crystal & space group & case & functional & remark & result \\
\hline
NaLi3SiO4 & I41/a & N on O's site, site 16f at 0.05 0.42 0.7, in the growth that favours it most & r²SCAN with HSE06 band edges & - & E_f(q = +1, E_F = E_VBM) 0.40 eV; E_f(q = 0, E_F = E_VBM) 1.90 eV; E_f(q = -1, E_F = E_VBM) 5.06 eV \\
AgInSeS & #9 & substitutional Sn on the In site (SnIn), optimal growth conditions for forming the defect & r²SCAN+rVV10 with HSE06 band edges & further charges may be stable & E_f(q = +1, E_F = E_VBM) -0.33 eV; E_f(q = -1, E_F = E_VBM) 2.41 eV \\
Na2Cu2ZrS4 & #12 & substitutional Mg on the Cu site (MgCu), optimal growth conditions for forming the defect & r²SCAN with HSE06 band edges & further charges may be stable & E_f(q = +1, E_F = E_VBM) 0.47 eV \\
Pr2(HPO3)3·H2O & #14 & Pr interstitial (Pr(i)), chemical potentials set by the host's decomposition products & r²SCAN with HSE06 band edges & - & E_f(q = +3, E_F = E_VBM) -4.93 eV; E_f(q = +2, E_F = E_VBM) -0.83 eV; E_f(q = +1, E_F = E_VBM) 4.25 eV; E_f(q = 0, E_F = E_VBM) 9.38 eV; E_f(q = -1, E_F = E_VBM) 14.56 eV; E_f(q = -2, E_F = E_VBM) 20.03 eV \\
ScAlTeO6 & #163 & substitutional Si on the Al site (SiAl), optimal growth conditions for forming the defect & r²SCAN with HSE06 band edges & further charges may be stable & E_f(q = +1, E_F = E_VBM) -1.99 eV \\
CaIn2O4 & #227 & substitutional F on the O site (FO), optimal growth conditions for forming the defect & r²SCAN with HSE06 band edges & - & E_f(q = +1, E_F = E_VBM) -2.08 eV; E_f(q = 0, E_F = E_VBM) 1.43 eV \\
Zn3BeSe4 & #121 & substitutional vanadium on the Zn site, Wyckoff 4d, x = 0, y = 0.5, z = 0.25, most favourable chemical potentials for this defect & r²SCAN with HSE06 band edges & - & E_f(q = +3, E_F = E_VBM) 0.65 eV; E_f(q = +2, E_F = E_VBM) 0.00 eV; E_f(q = +1, E_F = E_VBM) -0.25 eV; E_f(q = 0, E_F = E_VBM) 1.24 eV; E_f(q = -1, E_F = E_VBM) 4.34 eV; E_f(q = -2, E_F = E_VBM) 7.28 eV \\
olivine-type Mg2GeS4 & - & substitutional F on the S site (FS), 8d site (0.17, 0.52, 0.25), growth conditions most favorable to the defect & r²SCAN with HSE06 band edges & further charges may be stable & E_f(q = +1, E_F = E_VBM) -0.05 eV; E_f(q = 0, E_F = E_VBM) 2.00 eV; E_f(q = -1, E_F = E_VBM) 4.02 eV \\
Sr2MgAs2 & #36 & interstitial H atom (H(i)), optimal growth conditions for forming the defect & r²SCAN+rVV10 with HSE06 band edges & - & E_f(q = +1, E_F = E_VBM) 0.52 eV; E_f(q = -1, E_F = E_VBM) 2.17 eV \\
wurtzite-stannite Cu2ZnSiS4 & - & Si-on-Zn antisite (SiZn), optimal growth conditions for forming the defect & r²SCAN with HSE06 band edges & - & E_f(q = +2, E_F = E_VBM) 0.17 eV; E_f(q = +1, E_F = E_VBM) 1.08 eV; E_f(q = 0, E_F = E_VBM) 2.18 eV; E_f(q = -1, E_F = E_VBM) 4.46 eV; E_f(q = -2, E_F = E_VBM) 6.76 eV \\
Li4Ta3NbO12 & #146 & substitutional Mg on the Li site (MgLi), Wyckoff site 3a, (x, y, z) = (0, 0, 0.75), atomic chemical potentials minimizing the defect formation energy & r²SCAN with HSE06 band edges & further charges may be stable & E_f(q = +1, E_F = E_VBM) -3.89 eV \\
Al4SnO7 & #31 & O vacancy (VO), Wyckoff site 4b, x = 0.15, y = 0.2, z = 0.66, growth conditions minimizing the defect formation energy & r²SCAN with HSE06 band edges & further charges may be stable & E_f(q = +2, E_F = E_VBM) -2.25 eV; E_f(q = 0, E_F = E_VBM) 3.05 eV \\
Cu2CdSiSeS3 & #8 & substitutional N on the S site (NS), Wyckoff site 2a, (x, y, z) = (0.89, 0, 0.74), atomic chemical potentials minimizing the defect formation energy & r²SCAN with HSE06 band edges & further charges may be stable & E_f(q = 0, E_F = E_VBM) 2.94 eV; E_f(q = -1, E_F = E_VBM) 3.64 eV \\
CuIn2PS2 & #119 & P-on-S antisite (PS), optimal growth conditions for forming the defect & r²SCAN with HSE06 band edges & further charges may be stable & E_f(q = -1, E_F = E_VBM) 1.40 eV \\
Sr14Nb6O29 & #1 & Sr vacancy (VSr), Wyckoff site 1a, (x, y, z) = (0.62, 0.88, 0.24), atomic chemical potentials minimizing the defect formation energy & r²SCAN with HSE06 band edges & The perfect crystal gains by a distortion that a defect or a carrier set off in another calculation, so it is probably unstable at 0 K, and these numbers are for the undistorted form & E_f(q = +2, E_F = E_VBM) 0.36 eV; E_f(q = +1, E_F = E_VBM) 0.61 eV; E_f(q = 0, E_F = E_VBM) 1.14 eV; E_f(q = -1, E_F = E_VBM) 2.21 eV; E_f(q = -2, E_F = E_VBM) 3.59 eV \\
CdS & #186 & substitutional P on the S site (PS), 2b position, (x, y, z) = (1/3, 2/3, 0.96), growth chemical potentials giving the defect its lowest E_form & r²SCAN+rVV10 with HSE06 band edges & - & E_f(q = +2, E_F = E_VBM) 0.78 eV; E_f(q = +1, E_F = E_VBM) 0.95 eV; E_f(q = 0, E_F = E_VBM) 1.25 eV; E_f(q = -1, E_F = E_VBM) 2.28 eV \\